First-principles data

| Compound | System | Method | Remark | Core-level Ga 2p binding-energy shift (relative to its element's mean in the defect-free film) [eV] |
|---|---|---|---|---|
| low-density a-InGaZnO4 model with ρ = 4.75 g·cm⁻³ | Ga atom (neighbours O at 1.83, 1.92, 1.92 and 2.06 Å; H at 1.71 Å; nearest metal Zn at 2.89 Å; 1.71 Å from the defect) at interstitial H (charge -1; as H on metal; nearest metals Ga at 1.7 Å, In at 2.0 Å, In at 2.4 Å, In at 3.2 Å and Ga at 3.4 Å) | LAK ΔSCF on r2SCAN geometries | not checked against measurements; a learned potential made the glass; usually not the lowest form at this charge; without the cell's charged background, about 0.2 eV higher per unit of positive charge | -0.27 |
| amorphous form of Ga2O3 | Ga atom (with a share of the trapped electrons; neighbours O at 1.91, 1.95 and 2.01 Å; nearest metal Ga at 2.45 Å; 1.63 Å from the defect) at an O vacancy holding one H (charge -1; as H on metal; the missing O was bonded to 3 Ga; nearest metals Ga at 1.1 Å, Ga at 1.6 Å, Ga at 2.5 Å, Ga at 3.1 Å and Ga at 3.4 Å) | HSE06 ΔSCF on r2SCAN geometries | not checked against measurements; a learned potential made the glass; metals trap two of the electrons, and in HSE06 such forms are almost never as stable as charge +1; without the cell's charged background, about 0.2 eV higher per unit of positive charge | -0.07 |